DFT results

compound; space group; functional; result
hexagonal Nb₂V₃Ge; P6₃/mmc; DFT (r2SCAN); "quadrupole coupling size (V) 1.54 MHz; highest NQR line (V) 0.306 MHz; field gradient Vzz (Ge) -6.35 ×10²¹ V/m²; field gradient's asymmetry (Ge) 0.00; quadrupole coupling size (Ge) 30.1 MHz; highest NQR line (Ge) 5.01 MHz"
monoclinic Ba₂In₃Bi₂; C2/m; r2SCAN+rVV10; "elastic constant (C11) 45.4 GPa; elastic constant (C12) 25.2 GPa; elastic constant (C13) 9.9 GPa; elastic constant (C22) 46.2 GPa; elastic constant (C23) 19.6 GPa; elastic constant (C33) 77.0 GPa"
Pt3Ga5Si; C2/c; DFT (r2SCAN); calculated band gap with spin-orbit coupling 0.00 eV
monoclinic LiCuF₅; C2/c; DFT (r2SCAN); "hole mass (along [101]) 0.24 m_e; hole mass (along [10−1]) 30 m_e; hole mass (along b) 37 m_e"